Computed values

With DFT (PBEsol), we obtain for TaNbRh2In (Cmcm) a mean atomic volume of 16.6 Å3/atom.
Calculations on In4AsN3 (Pm-3m) with SevenNet-0 (machine-learned potential) yield a mean atomic volume of 16.8 Å3/atom.